DFT results

formula	space group	case	functional	high-frequency dielectric constant used as input to AMSET
Tl$_2$SeS	P4/mbm, no. 127	temperature: 300, bands: hse06, carriers: electrons, doping: 19	perturbation theory (r²SCAN)	9.5
ZrAuIn	F-43m	temperature: 900, bands: hse06, carriers: holes, doping: 19	perturbation theory (r²SCAN)	20.7